DFT results

We ran DFT (r2SCAN) on V2Re2NiBe7 in #164 and found that its maximum local moment m_max is 0.69 μB, its spontaneous magnetization is 0.00 T, its absolute value of the spin polarization at EF is 0.0 % and its energy of the lowest non-ferromagnetic order relative to the ferromagnetic state is -2 meV per magnetic atom.
We ran hybrid DFT (HSE06) on RbBiF4 in R-3m and found that its calculated smallest direct band-gap energy Eg,dir is 6.12 eV.
When RbBS2 in R3m is calculated with r²SCAN+rVV10, the E_form is -0.9 eV per atom.
When Li2PdBi in F-43m is calculated with DFT (r2SCAN), the superconducting gap variation over the Fermi surface (r2SCAN) is 22 %, the clean-limit coherence length (r2SCAN) is 742 nm, the λL (clean limit, r2SCAN) is 42 nm, the r2SCAN-calculated λ × mean-squared phonon energy is 135 meV² and the Allen-Dynes logarithmic average frequency ωln calculated with the r2SCAN functional is 8.0 meV.
We ran the Bethe-Salpeter equation (on r²SCAN's bands) on In2ZrCl6 in Fm-3m and found that its S1 exciton binding energy (BSE) is 0.649 eV, its energy separation from S1 to the first bright excitonic state is 220 meV, its total oscillator strength f_tot of the first bright exciton is 0.60 per nm³, its lowest bright exciton oscillator strength for optimally polarised light is 0.6 per nm³ and its exciton singlet–triplet splitting is 61.5 meV.
We ran DFT (r2SCAN) on CaRhGeH in #129 and found that its E_form is -0.5 eV per atom.
When Cu2TeSe in P4mm is calculated with DFT (PBEsol), the Allen–Dynes logarithmic average frequency is 10.1 meV, the intrinsic London penetration depth is 49 nm, the superconducting coherence length in the clean limit is 994 nm and the λ⟨ω²⟩ is 90 meV².
When Zn2SbBF4 in P212121 is calculated with r²SCAN+rVV10, the calculated Kane parameter Ep for the transition across the lowest direct bandgap is 0.00 eV.